transition-state theory on r2SCAN+rVV10 gives an isolated Ge adatom on Ag(111) (remark: this method missed its lab check on barriers) a rate constant k_hop(25 °C) per path, easiest direction of 9.2e+10 s⁻¹.
transition-state theory on RPBE with PBEsol's prefactor gives isolated Ag(ads) on biaxially strained Rh(111) (ε = −3%, compressive) (remark: not checked against measurements; only a scale, as the barrier is under 3 kT) a rate constant k_hop(25 °C) per path, easiest direction of 1.3e+11 s⁻¹, a rate constant k_hop(100 °C) per path, easiest direction of 2.1e+11 s⁻¹, a rate constant k_hop(250 °C) per path, easiest direction of 3.4e+11 s⁻¹ and a rate constant k_hop(400 °C) per path, easiest direction of 4.6e+11 s⁻¹.
transition-state theory on r2SCAN+rVV10 gives a single Hf adatom on Cu(110) (remark: this method missed its lab check on barriers; the adatom is metastable, as it's lower once it enters or rearranges the surface; the adatom is partly embedded, or the surface buckles under it; the prefactor is assumed, and may be tenfold off) a rate constant k_hop(25 °C) per path, easiest direction of 1e+09 s⁻¹, a rate constant k_hop(100 °C) per path, easiest direction of 4.8e+09 s⁻¹, a rate constant k_hop(250 °C) per path, easiest direction of 2.9e+10 s⁻¹ and a rate constant k_hop(400 °C) per path, easiest direction of 7.8e+10 s⁻¹.
transition-state theory on r2SCAN+rVV10 gives an isolated Ge adatom on Pt(100) (remark: this method missed its lab check on barriers) a rate constant k_hop(25 °C) per path, easiest direction of 1.1e-05 s⁻¹, a rate constant k_hop(100 °C) per path, easiest direction of 0.037 s⁻¹, a rate constant k_hop(250 °C) per path, easiest direction of 400 s⁻¹ and a rate constant k_hop(400 °C) per path, easiest direction of 69000 s⁻¹.
transition-state theory on HSE06//r2SCAN+rVV10 with r2SCAN+rVV10's prefactor predicts that a single Ni adatom on 1L-WS2 (remark: the same calculation in r2SCAN+rVV10 missed its lab check on barriers) has a rate constant k_hop(25 °C) per path, easiest direction of 0.021 s⁻¹, a rate constant k_hop(100 °C) per path, easiest direction of 16 s⁻¹, a rate constant k_hop(250 °C) per path, easiest direction of 33000 s⁻¹ and a rate constant k_hop(400 °C) per path, easiest direction of 2.3e+06 s⁻¹.
transition-state theory on RPBE with r2SCAN+rVV10's prefactor gives isolated Pt(ads) on biaxially strained W(110) (ε = −1.5%, compressive) (remark: not checked against measurements) a rate constant k_hop(25 °C) per path, easiest direction of 170 s⁻¹, a rate constant k_hop(100 °C) per path, easiest direction of 15000 s⁻¹, a rate constant k_hop(250 °C) per path, easiest direction of 2.6e+06 s⁻¹ and a rate constant k_hop(400 °C) per path, easiest direction of 4.4e+07 s⁻¹.
transition-state theory on r2SCAN+rVV10 gives an isolated Pt adatom on Au(111) (remark: this method missed its lab check on barriers) a rate constant k_hop(25 °C) per path, easiest direction of 3.3e+09 s⁻¹, a rate constant k_hop(100 °C) per path, easiest direction of 1.2e+10 s⁻¹ and a rate constant k_hop(250 °C) per path, easiest direction of 5.5e+10 s⁻¹.